Within r2SCAN, Ca2HfTiN4 (P2/m) is found to have a C44 of 130 GPa, a C55 of 131 GPa, a C66 of 146 GPa, a C15 of -7.5 GPa, a C25 of 6.6 GPa and a C35 of -0.3 GPa.